DFT results

tetragonal MgMnCu4Zn2 (P4/mmm, No. 123) by LDA => net magnetic moment μ 0.00 μB/atom
monoclinic Hf4Mn2Fe3Co3 (C2/m, No. 12) by HSE => net magnetic moment μ 1.21 μB/atom
rhombohedral Hf2FeN (R-3m, No. 166) by LDA => net magnetic moment μ 0.22 μB/atom
rhombohedral CrFe5Pd (R3m, No. 160) by SOGGA11 => net magnetic moment μ 0.89 μB/atom
cubic UPb (Pm-3m, No. 221) by PBEsol+SOC => net magnetic moment μ 1.50 μB/atom
Pt5Ni3 (P4/mmm), spins ferromagnetic by vdW-DF2 => net magnetic moment μ 0.43 μB/atom
tetragonal CoPt4 (I4/mmm, No. 139) by vdW-DF-cx => net magnetic moment μ 0.52 μB/atom
CrSn2O6 (P42/mnm), -2.4% uniaxial strain along [110] by LAK => net magnetic moment μ 0.22 μB/atom
tetragonal HfCo2Sn (P4_2/mmc, No. 131), ferromagnetic by r²SCAN (remark: doubtful) => net magnetic moment μ 0.50 μB/atom [expt.: HfCo2Sn (Heusler, Fm-3m): saturation moment per atom = 0.393 μB]
Ti2V3N5 (P-6m2) by GGA-PBEsol => net magnetic moment μ 0.03 μB/atom
rhombohedral Y2MnZrS6 (R3, No. 146), up-up-down spin configuration by PBEsol+U => net magnetic moment μ 0.17 μB/atom
hexagonal MnFe (P6mm, No. 183) by HSE => net magnetic moment μ 3.36 μB/atom